HSE run on Mn3Pt (Pm-3m, cubic), (3 1 1) face, thickness t = 6.5 Å (remark: doubtful) finished: WF = 3.97 eV
HSE run on InPd3Sn2 (Cmcm, orthorhombic), (1 1 0) face, thickness t = 12.2 Å finished: WF = 4.31 eV
GGA-PBEsol run on GaIn6Sn2 (C2/m, monoclinic), (1 0 0) face, thickness t = 6.2 Å finished: WF = 4.17 eV
HISS run on C2Ge7Sn (I-4m2, tetragonal), (1 0 0) face, thickness t = 5.6 Å (remark: doubtful: the cells may differ in a second way, such as a distortion that only some of them made, so their differences needn't come from the stated change) finished: WF = 5.04 eV
HSE run on Hf2N4TiV (R-3m, rhombohedral), (11-20) face, thickness t = 6.2 Å finished: WF = 3.03 eV
r²SCAN run on Co2PdNi (P-6m2), (11-20) surface, 5.1 Å film finished: WF = 4.49 eV
r²SCAN run on HfInNb (I4mm, tetragonal), (1 1 0) face, thickness t = 7.5 Å finished: WF = 4.43 eV
GGA-PBEsol run on S6Sn2Ti, Nb on the Ti site in a sheet, site fraction 1/4 finished: WF = 6.16 eV
DFT-LDA run on HfSe8V2Zr (C2/m, monoclinic), atomically thin sheet, 1L nanosheet finished: WF = 5.61 eV
GGA-PBEsol run on BaCu2Si (P63/mmc), (10-10) surface, 7.2 Å film finished: WF = 2.92 eV
GGA-PBEsol run on AgAuCaSr, (110)-oriented slab, thickness ≈ 8 Å, Cu substituted for the outermost Ag finished: WF = 2.69 eV
HSE run on Ir2Sc3Zn (P4/mmm, tetragonal), (1 0 1) face, thickness t = 6.1 Å finished: WF = 3.50 eV
DFT-LDA run on C4MoNbTi2 (R-3m, rhombohedral), (11-20) face, thickness t = 4.6 Å finished: WF = 4.10 eV
GGA-PBEsol run on AuIn2La3Mg3 (P-62m, hexagonal), (10-10) face, thickness t = 6.6 Å finished: WF = 2.88 eV
GGA-PBEsol run on AgAu4 (C2/m, monoclinic), (1 1 0) face, thickness t = 6.9 Å finished: WF = 5.11 eV
HSE run on CrB-type GaLa, (1 0 0) face, thickness t = 6.7 Å finished: WF = 3.17 eV
GGA-PBEsol run on L12 FePd3 (Pm-3m), (311) surface, 5.8 Å film finished: WF = 4.67 eV
r²SCAN run on FeO2Pt (R-3m, rhombohedral), (11-20) face, thickness t = 4.2 Å finished: WF = 4.67 eV
GGA-PBEsol run on Sc4SiPS2, (100) film, about 10 Å thick finished: WF = 3.75 eV
HSEsol+SOC run on AuNb (Cmme, orthorhombic), (1 0 0) face, thickness t = 5.4 Å finished: WF = 4.29 eV
vdW-DF2 run on AgSeO3 (P21/m), sheet, 1 layer finished: WF = 6.25 eV
HSE run on HfCoAl2, (001) film, about 13 Å thick (on the ordered crystal's own axes) finished: WF = 3.94 eV
r²SCAN run on NbPd4Pt (Cmmm, orthorhombic), (1 0 0) face, thickness t = 3.9 Å finished: WF = 4.88 eV
r²SCAN run on Ge3Mo4V (I4/mcm, tetragonal), (1 0 1) face, thickness t = 8.7 Å finished: WF = 4.35 eV